Crystal, System, Method, Remark, Result
O_i near the a-HfO2/a-SiO2 interface, "amorphous HfO2 layer, 6.0 Å away from interface 1, bonded to 2 oxygen when the charge is +2 and to 3 hafnium when it is -2", DFT-HSE06, one site in one model; this method missed its lab check; includes rebonding, vertical level above valence band of amorphous HfO2 (charge +1 to 0) 3.29 eV; relaxation energy after the vertical transition (charge +1 to 0) 1.87 eV; vertical level above valence band of amorphous HfO2 (charge 0 to +1) -0.10 eV; relaxation energy after the vertical transition (charge 0 to +1) 1.51 eV; mass-weighted displacement ΔQ between the charge states (+1/0) 6.1 amu^½ Å
Hf-on-Al substitutional defect near the amorphous HfO2/amorphous Al2O3 heterointerface, "z = 2.1 Å into a-Al2O3 (z = 0 at interface 1), bonding neighbors: 5 O", DFT-HSE06, one site in one model; one charge is only metastable; the glass itself may hold the carrier; this method missed its lab check, vertical level above valence band of amorphous HfO2 (charge 0 to +1) 3.84 eV; relaxation energy after the vertical transition (charge 0 to +1) 1.56 eV; mass-weighted displacement ΔQ between the charge states (+1/0) 4.8 amu^½ Å